An Au substitutional paired with an interstitial vanadium atom in Si-I (charge 0, spin 1, about C3v symmetry, nucleus: Au with 4 Si at 2.34 to 2.44 Å and 1 V at 2.58 Å, part of the defect, 2.58 Å from the atom with the most spin) was studied in HSE (remark: transition-metal guests' couplings missed their lab check), where its isotropic part of the ¹⁹⁷Au hyperfine tensor equals -18.1 MHz and its axial hyperfine constant b of the ¹⁹⁷Au nucleus (where A∥ = a + 2b) equals -2.10 MHz. O-deficient site (V_O) with added N close to the a-HfO2/a-SiO2 interface (in the amorphous HfO2, 2.7 Å away from interface 1) was studied in HISS (remark: one site in one model; the defect moves or rebonds away from this site; includes a wider rearrangement of the stack; the same calculation in HSE06 missed its lab check), where its thermodynamic transition level ε(+4/+3) relative to the valence band maximum of amorphous HfO2 equals 1.93 eV. Substitutional O on the F site (O(F)) in tetragonal MgF2 was studied in HSE (remark: the carriers may be the host's own; a charge may not be stable; the host's gap may be too narrow; not checked against measurements), where its (+/3+) CTL above the VBM equals 0.32 eV and its (+/3+) CTL below the CBM equals 9.15 eV. the reaction Rh(MeCp)(chd)* → Rh(MeCp)* + chd* on Rh(211) (chd: 1,3-cyclohexadiene) was studied in rev-vdW-DF2 (remark: this method missed its lab check; an adsorbate's ring lies on the surface, and has nearly left its metal; DFT didn't follow the whole path), where its activation barrier relative to the adsorbed reactant equals 0.10 eV. Within HSE06 ΔSCF on r²SCAN+rVV10 geometries, an O atom (in C7H5CoO2; bonded to C, and to 2 Hf of the surface) of reacted CoCp(CO)2 (turned into C7H7CoNO2 (with NH2 from the slab, on Hf)) on aminated (001) surface of monoclinic HfO2 with 3.8 bridging NH2 and 3.8 bridging OH groups per nm² (adsorbed at an areal density of 0.95/nm²) (remark: not checked against measurements; the surface is metastable, as it has a lower form; other products may be lower; less sure, as electrons probably drifted into a level that the hole pulls down) is found to have a core-level O 1s binding-energy shift (relative to O bonded to C in gaseous CoCp(CO)2) of -2.76 eV. An O atom (bonded to 1 In, 1 Ga and 1 Zn; 3.08 Å from the defect) at interstitial H (charge -1; as H on metal; nearest metals Zn at 1.8 Å, In at 1.9 Å, Ga at 2.6 Å, Ga at 3.0 Å and In at 3.0 Å) in amorphous indium gallium zinc oxide with an atomic ratio of In:Ga:Zn = 3:2:1 was studied in LAK on r²SCAN geometries (remark: such values missed their lab check; a learned potential made the glass; usually not the lowest form at this charge), where its ¹⁷O QCC (C_Q) equals -3.20 MHz. Within LAK on r²SCAN geometries, an O atom (bonded to 2 In and 2 Zn; 2.55 Å from the defect) at interstitial H (charge +1; as a hydroxyl; nearest metals Zn at 2.5 Å, In at 2.6 Å, In at 2.6 Å, In at 3.0 Å and Zn at 3.2 Å) in amorphous oxide of In and Zn in the atomic ratio 5:1 (remark: such values missed their lab check; a learned potential made the glass; the sign means little, as η is near 1) is found to have a ¹⁷O QCC (C_Q) of 1.77 MHz. Si on C's site near the interface of nitrided SiO2 on the polar faces of 4H-SiC (3.1 Å into the 4H-SiC from interface 2, the C face, (000-1), of 4H-SiC against nitrided SiO2, at a site bonded to 4 Si) was studied in HSE (remark: one site in one model; not converged with the cell's size; this method missed its lab check; includes rebonding), where its vertical (+1 → 0) level relative to the valence band maximum of 4H-SiC equals 1.85 eV, its E_relax after vertical transition (+1 → 0) equals 1.45 eV, its vertical (0 → +1) level relative to the valence band maximum of 4H-SiC equals 0.02 eV, its E_relax after vertical transition (0 → +1) equals 0.38 eV and its configuration-coordinate difference ΔQ between the +1 and 0 charge states equals 8.4 amu^½ Å. Within r²SCAN+rVV10, H2 adsorbed on 4H-SiC(0001), with one H on each top Si atom (coverage 1.02 per nm², intact) is found to have a shortest nonbonded H···H distance between adsorbate and surface of 2.85 Å and a largest-magnitude change in H-H bond length on adsorption (signed) of 0.001 Å. Within LAK on r²SCAN+rVV10 geometries, HfS2 (P-3m1) with V on 4.17% of the Hf sites (6.2×10²⁰ cm⁻³) (bulk layered crystal, periodic array of neutral dopants, at the undoped r2SCAN+rVV10 lattice, no spin-orbit coupling) (remark: not checked against measurements) is found to have a calculated ΔE_g on doping (host-like band edges) of -0.020 eV. Within r²SCAN with HSE06 band edges + a polaron self-interaction correction, Ba on Hf's site in HfZrO4 (P-1) (an ordered alloy) (remark: a charge may not be stable; such peaks were too low in GaN) is found to have a vertical emission energy for radiative electron capture by the -1 state of 2.46 eV. Within HSE, a Hf–O defect pair (Hf(Si)–O(N)) in beta-Si3N4 (charge 0, spin 1/2, on the N site with 3 Si at a mean 1.73 Å, about Cs symmetry, nucleus: Si with 4 N at 1.73 to 1.74 Å, 4.64 Å from the atom with the most spin) (remark: this charge is never the stable one) is found to have an atomic spin population (Voronoi partitioning) of 0.013 electrons, a site-projected net spin of s character (PAW sphere) of 0.005 electrons, an atomic p spin population ρ_p (PAW sphere) of 0.007 electrons and an atomic d spin population ρ_d (PAW sphere) of 0.001 electrons.